Computed values

ErNb4Se8 [P63/mmc, no. 194] by r2SCAN+rVV10 => D_calc 6.61 g cm⁻³, ΔE vs. competing phases -6 meV per atom, density of states at the Fermi level 0.31 per eV per atom
Li2(NH3)Te [C2/m, no. 12] by vdW-DF3-opt2 => net magnetization 0.0 μB/atom
MnFe5Ir2 [P4/mmm, no. 123] by r²SCAN => largest atomic magnetic moment 3.84 μB, magnetization 1.25 T, magnitude of the spin polarization at the Fermi level 49 %, magnetic energy difference ΔE = E_other − EFM (lowest-energy other order) -8 meV per magnetic atom
ThGeO [Pmmm, no. 47] by r²SCAN => net magnetization 0.0 μB/atom
PdHfO4 [P2/c, no. 13] by r²SCAN => cell volume per atom 11 Å³/atom
ordered In0.5Al0.5S [C2/c, no. 15] by r²SCAN => cell volume per atom 25 Å³/atom
MnCo3NiAl5 [R3m, no. 160] by r²SCAN => K0 162 GPa
Pd5Se4 [P21/c, no. 14] by r²SCAN => D_calc 8.32 g cm⁻³, ΔE vs. competing phases 31 meV per atom, cohesive energy per atom 3.73 eV/atom, density of states at the Fermi level 0.39 per eV per atom
MnFeCo2Si6 [Immm, no. 71] by r²SCAN => cell volume per atom 12 Å³/atom
Gd2Hf3 [Cmcm, no. 63] by r²SCAN => formation enthalpy 0.1 eV/atom
K2Ni3C14Te4 [P6/m] by HSE => calculated energy gap 0.0 eV
CuHg2Te2I [Cmc21, no. 36] by r2SCAN+rVV10 => D_calc 7.23 g cm⁻³, ΔE vs. competing phases 39 meV per atom, cohesive energy per atom 2.19 eV/atom
NaGdRu3Si2As [P4/nmm] by r²SCAN => K0 101 GPa
PtBiSb (100) [P213, no. 198], sites: 2 by the study of adsorption in the RPA (on RPBE's orbitals and r2SCAN's structures) => adsorption energy of CO in the random phase approximation -0.51 eV
La3SnC [Pm-3m], (210) surface by r2SCAN+rVV10 => WF 2.7 eV
CuHg2Be2GaTe6 [C2, no. 5] by HSE06 with spin-orbit coupling => difference between the direct and fundamental band gaps (HSE06+SOC) 0.08 eV, HSE06 band gap reduction due to spin-orbit coupling 0.29 eV